First-principles data

According to HSE06, orthorhombic ordered Sn₀.₄Si₀.₁Ge₀.₅ in Imm2 has a formation energy referenced to the Imm2 phases of Sn₂Si₃ and Sn₂Ge₃ of 0.818 meV atom⁻¹.